Formula	Case	Functional	Remark	Result
Ge solute at the hcp Ru Σ7 (0001) twist grain boundary	A = 1.33 nm² per solute	PBEsol	only its sign in r2SCAN was checked against measurements	Rice-Wang change in the work of separation per solute atom (negative if embrittling) (solute at its most stable site on either fracture surface) -1.00 eV
B at the Σ9 symmetric tilt boundary with GB plane (221) and tilt axis [1-10] in bcc W	A = 0.90 nm² per solute	RPBE	only its sign in r2SCAN was checked against measurements	Rice-Wang change in the work of separation per solute atom (negative if embrittling) (solute at its most stable site on either fracture surface) 0.68 eV
Cu substituting for Ni at the (111) twin boundary in MnP-type NiSi	one solute atom per 1.14 nm²	PBEsol	not checked against measurements; the cut leaves faces that lie above the crystal's plain ones	Rice-Wang change in the work of separation per solute atom (negative if embrittling) (solute left where the cleavage finds it) -0.12 eV
Nb dopant at the coincident-lattice interphase boundary between Ru(0001) and body-centred cubic Ta(110)	0.76 nm² of interface per solute atom, supercell with 6:5 surface cells, rotation angle 19.5°, in-plane strains in Ta of 0.2% and -1.8%	RPBE	the same calculation in r2SCAN missed its lab check; an idealized interface, with no sites tried inside the Ta; the conductor would break within itself first	Rice-Wang change in the work of separation per solute atom (negative if embrittling) (solute on the Ru fracture surface) -0.17 eV
interstitial C at the Σ9 (221)[1-10] symmetric tilt grain boundary in fluorite CoSi2	A = 1.27 nm² per solute	RPBE	not checked against measurements; it's nearly two separate defects in one place; on the faces it's nearly two separate defects	Rice-Wang change in the work of separation per solute atom (negative if embrittling) (solute at its most stable site on either fracture surface) -1.05 eV
In at the Σ19 (116)[1-10] symmetric tilt grain boundary in bcc Mo	one solute atom per 0.61 nm²	PBEsol	only its sign in r2SCAN was checked against measurements	Rice-Wang change in the work of separation per solute atom (negative if embrittling) (solute at its most stable site on either fracture surface) -1.51 eV
RuAl(110) / TiN(111) (Ti-terminated) coincidence interface containing interstitial F	one impurity atom per 1.64 nm², near-coincidence match of 13:21 surface cells, in-plane rotation 11.3°, misfit accommodated by straining TiN 1.7% and -1.2%	r²SCAN	this method missed its lab check; an idealized interface, with no sites tried inside the TiN; the conductor would break within itself first	Rice-Wang change in the work of separation per solute atom (negative if embrittling) (solute on the RuAl fracture surface) -1.29 eV
In at the coherent Cu(111)–2 ML h-BN interface	one impurity atom per 0.66 nm², near-coincidence match of 1:1 surface cells, in-plane rotation 0°, misfit accommodated by straining BN 0.7% and 0.7%	r²SCAN+rVV10	the same calculation in r2SCAN missed its lab check; an idealized interface, with no sites tried inside the BN	Rice-Wang change in the work of separation per solute atom (negative if embrittling) (solute on the Cu fracture surface) -0.37 eV; change in the work of separation per area (solute on the Cu fracture surface) -0.09 J/m²
ruthenium on Si sites in the tetragonal MoSi2(110) / Ti-terminated TiN(111) coincidence interface	one impurity atom per 0.71 nm², near-coincidence match of 4:9 surface cells, in-plane rotation 0.1°, misfit accommodated by straining TiN 0.9% and 0.6%	PBEsol	the same calculation in r2SCAN missed its lab check; an idealized interface, with no sites tried inside the TiN; the conductor would break within itself first	Rice-Wang change in the work of separation per solute atom (negative if embrittling) (solute on the MoSi2 fracture surface) -0.63 eV
Mo on the Si site at the (131) twin boundary in C54 TiSi2	0.73 nm² of boundary area per solute atom, cell axes in order of increasing length a, b, c	r²SCAN	not checked against measurements	Rice-Wang change in the work of separation per solute atom (negative if embrittling) (solute at its most stable site on either fracture surface) 0.16 eV; change in the work of separation per area (solute at its most stable site on either fracture surface) 0.04 J/m²; free-surface segregation energy from a substitutional site in bulk TiSi2 (negative if bound) (solute at its most stable site on either fracture surface) -0.92 eV
Cu substituting for Al at the coincidence interface of RuAl(110) with Ta-terminated WC-type TaN(0001)	one impurity atom per 1.51 nm², near-coincidence match of 6:10 surface cells, in-plane rotation 24.7°, misfit accommodated by straining TaN 1.6% and -0.5%	RPBE	the same calculation in r2SCAN missed its lab check; an idealized interface, with no sites tried inside the TaN; the conductor would break within itself first	Rice-Wang change in the work of separation per solute atom (negative if embrittling) (solute on the RuAl fracture surface) 0.19 eV
Mn substituting for Ir at the coincidence interface of IrAl(110) with Ta-terminated WC-type TaN(0001)	one impurity atom per 1.14 nm², near-coincidence match of 9:16 surface cells, in-plane rotation 5.9°, misfit accommodated by straining TaN -0.4% and -4.2%	RPBE	the same calculation in r2SCAN missed its lab check; an idealized interface, with no sites tried inside the TaN; the conductor would break within itself first	Rice-Wang change in the work of separation per solute atom (negative if embrittling) (solute on the IrAl fracture surface) -0.39 eV
Mo segregated to the coincidence interface between Rh(111) and N-terminated wurtzite AlN(000-1)	one impurity atom per 0.75 nm², near-coincidence match of 4:3 surface cells, in-plane rotation 30°, misfit accommodated by straining AlN -0.1% and -0.1%	r²SCAN	this method missed its lab check; an idealized interface, with no sites tried inside the AlN	Rice-Wang change in the work of separation per solute atom (negative if embrittling) (solute on the Rh fracture surface) -0.11 eV; change in the work of separation per area (solute on the Rh fracture surface) -0.02 J/m²
tungsten at the Σ13 (431)[-111] symmetric tilt boundary of face-centered cubic Cu	A = 0.98 nm² per solute	RPBE	only its sign in r2SCAN was checked against measurements	Rice-Wang change in the work of separation per solute atom (negative if embrittling) (solute at its most stable site on either fracture surface) -0.12 eV
interstitial B at the coincidence interface of Si-terminated CoSi2(111) with bcc Ta(110)	1.22 nm² of interface per solute atom, supercell with 5:8 surface cells, rotation angle 24.7°, in-plane strains in Ta of 0.5% and -1.5%	PBEsol	the same calculation in r2SCAN missed its lab check; an idealized interface, with no sites tried inside the Ta; it's nearly two separate defects in one place; on the faces it's nearly two separate defects; the conductor would break within itself first	Rice-Wang change in the work of separation per solute atom (negative if embrittling) (solute on the Ta fracture surface) 0.06 eV
W substituting for Cu at the (112)[1-10] symmetric tilt grain boundary in θ-CuAl2	one solute atom per 0.83 nm²	RPBE	not checked against measurements; the fracture surfaces are metastable	Rice-Wang change in the work of separation per solute atom (negative if embrittling) (solute at its most stable site on either fracture surface) -0.02 eV
Sc at the Cu(111)/β-Si3N4(0001) coincidence interface	one impurity atom per 0.50 nm², near-coincidence match of 9:1 surface cells, in-plane rotation 0°, misfit accommodated by straining Si3N4 -0.3% and -0.3%	r²SCAN	this method missed its lab check; an idealized interface, with no sites tried inside the Si3N4; the conductor would break within itself first; the fracture surfaces are metastable	Rice-Wang change in the work of separation per solute atom (negative if embrittling) (solute on the Cu fracture surface) 0.83 eV; change in the work of separation per area (solute on the Cu fracture surface) 0.27 J/m²
substitutional B_Si at the coincidence-site interface of C54-structure TiSi2(001) with TiN(111) terminated by N	area per solute 1.38 nm², commensurate at 7:19 surface cells, twist angle of 4.2°, in-plane strains of -3.1% and -3.6% in TiN, lattice axes labelled a < b < c	r²SCAN	this method missed its lab check; an idealized interface, with no sites tried inside the TiN; may depend strongly on the coverage; the host has moments that may be an artifact; the conductor would break within itself first; the fracture surfaces are metastable	Rice-Wang change in the work of separation per solute atom (negative if embrittling) (solute on the TiSi2 fracture surface) -0.05 eV; change in the work of separation per area (solute on the TiSi2 fracture surface) -0.01 J/m²
H at the Ir/TaN coincidence phase boundary, (111) plane of Ir against the N-terminated (0001) plane of WC-type TaN	one impurity atom per 1.02 nm², near-coincidence match of 16:13 surface cells, in-plane rotation 13.9°, misfit accommodated by straining TaN 2.7% and 2.7%	r²SCAN	this method missed its lab check; an idealized interface, with no sites tried inside the TaN; the fracture surfaces are metastable	Rice-Wang change in the work of separation per solute atom (negative if embrittling) (solute on the TaN fracture surface) -0.86 eV; change in the work of separation per area (solute on the TaN fracture surface) -0.13 J/m²
Mn substituting for Al at the coincidence interface of NiAl(110) with Si-terminated 3C-SiC(111)	one solute atom per 1.16 nm², matched at 10:14 surface cells, rotated by 10.9°, SiC strained by 1.4% and -0.6%	PBEsol	the same calculation in r2SCAN missed its lab check; an idealized interface, with no sites tried inside the SiC; includes a transfer of charge that parted faces wouldn't have	Rice-Wang change in the work of separation per solute atom (negative if embrittling) (solute on the SiC fracture surface) 1.84 eV
Ni substituting for Al at the coincidence interface of Al3Sc(111) with two sheets of graphene	one solute atom per 0.87 nm², matched at 3:16 surface cells, rotated by 30°, graphene strained by 1.8% and 1.8%	RPBE+D4	the same calculation in r2SCAN missed its lab check; an idealized interface, with no sites tried inside the graphene	Rice-Wang change in the work of separation per solute atom (negative if embrittling) (solute on the Al3Sc fracture surface) 0.00 eV
tetragonal MoSi2(110) ∥ Ti(0001) coincidence interface with Cu on an Si site	0.71 nm² of interface per solute atom, supercell with 4:9 surface cells, rotation angle 0.1°, in-plane strains in Ti of 2.8% and 2.5%	RPBE	the same calculation in r2SCAN missed its lab check; an idealized interface, with no sites tried inside the Ti; a lower structure may exist; a lower, rearranged form isn't counted; the conductor would break within itself first	Rice-Wang change in the work of separation per solute atom (negative if embrittling) (solute on the Ti fracture surface) -0.18 eV
Co-for-Al substitution at the Σ7 (321)[-111] STGB of CsCl-type NiAl	A = 0.92 nm² per solute	RPBE	not checked against measurements	Rice-Wang change in the work of separation per solute atom (negative if embrittling) (solute at its most stable site on either fracture surface) 0.29 eV
O at the coincidence interface of Mo(110) with two sheets of graphene	one solute atom per 1.12 nm², matched at 16:22 surface cells, rotated by 6.2°, graphene strained by -0.1% and -2.6%	rev-vdW-DF2	the same calculation in r2SCAN missed its lab check; an idealized interface, with no sites tried inside the graphene	Rice-Wang change in the work of separation per solute atom (negative if embrittling) (solute on the graphene fracture surface) 4.02 eV
Si substituting for Ni at the coincidence interface of NiAl(110) with Ta-terminated WC-type TaN(0001)	one solute atom per 1.51 nm², matched at 13:20 surface cells, rotated by 16.1°, TaN strained by 1.5% and -0.6%	r²SCAN	this method missed its lab check; an idealized interface, with no sites tried inside the TaN; the host has moments that may be an artifact; the conductor would break within itself first	Rice-Wang change in the work of separation per solute atom (negative if embrittling) (solute on the TaN fracture surface) -0.48 eV
W-site Ta at the symmetric tilt grain boundary with (112) boundary plane and [1-10] tilt axis in C11b WSi2	A = 0.82 nm² per solute	PBEsol	not checked against measurements	Rice-Wang change in the work of separation per solute atom (negative if embrittling) (solute at its most stable site on either fracture surface) 0.43 eV
Cu on the Mo site at the tetragonal MoSi2(110)‖β-Si3N4(0001) coincidence interface	one impurity atom per 0.53 nm², near-coincidence match of 3:1 surface cells, in-plane rotation 29.9°, misfit accommodated by straining Si3N4 3.1% and 2.8%	RPBE	the same calculation in r2SCAN missed its lab check; an idealized interface, with no sites tried inside the Si3N4; the fracture surfaces are metastable	Rice-Wang change in the work of separation per solute atom (negative if embrittling) (solute on the MoSi2 fracture surface) 0.37 eV
Al replacing Co at the coincidence heterointerface of CoSi(001) in the B20 structure and the N-terminated (111) face of TiN	one impurity atom per 1.15 nm², near-coincidence match of 6:15 surface cells, in-plane rotation 0°, misfit accommodated by straining TiN 1.5% and -2.4%	r²SCAN	this method missed its lab check; an idealized interface, with no sites tried inside the TiN; r2SCAN probably overstates its magnetism; may not be fully relaxed; the host has moments that may be an artifact; the interface was relaxed in a higher electronic state	Rice-Wang change in the work of separation per solute atom (negative if embrittling) (solute on the CoSi fracture surface) 0.80 eV; change in the work of separation per area (solute on the CoSi fracture surface) 0.11 J/m²
magnesium at the coincidence interface of rhodium (111) with silicon-terminated 3C-SiC(111)	one impurity atom per 0.75 nm², near-coincidence match of 4:3 surface cells, in-plane rotation 30°, misfit accommodated by straining SiC 0.7% and 0.7%	r²SCAN	this method missed its lab check; an idealized interface, with no sites tried inside the SiC; the conductor would break within itself first; includes a transfer of charge that parted faces wouldn't have	Rice-Wang change in the work of separation per solute atom (negative if embrittling) (solute on the SiC fracture surface) 0.27 eV; change in the work of separation per area (solute on the SiC fracture surface) 0.06 J/m²
interfacial Ti at coincident W(001)/TiN(001)	one impurity atom per 0.80 nm², near-coincidence match of 8:9 surface cells, in-plane rotation 45°, misfit accommodated by straining TiN -0.2% and -0.2%	PBEsol	the same calculation in r2SCAN missed its lab check; an idealized interface, with no sites tried inside the TiN	Rice-Wang change in the work of separation per solute atom (negative if embrittling) (solute on the TiN fracture surface) 3.61 eV
Ga at the coincidence interface of Cu(111) with Ti-terminated TiN(111)	one solute atom per 0.66 nm², matched at 4:3 surface cells, rotated by 30°, TiN strained by -2.4% and -2.4%	r²SCAN	this method missed its lab check; an idealized interface, with no sites tried inside the TiN; the conductor would break within itself first	Rice-Wang change in the work of separation per solute atom (negative if embrittling) (solute on the TiN fracture surface) 0.28 eV; change in the work of separation per area (solute on the TiN fracture surface) 0.07 J/m²
interfacial Mo in the Rh(111)/N-TiN(111) coincidence interface (N-terminated TiN)	one impurity atom per 1.00 nm², near-coincidence match of 16:13 surface cells, in-plane rotation 13.9°, misfit accommodated by straining TiN -0.4% and -0.4%	PBEsol	the same calculation in r2SCAN missed its lab check; an idealized interface, with no sites tried inside the TiN	Rice-Wang change in the work of separation per solute atom (negative if embrittling) (solute on the TiN fracture surface) 0.42 eV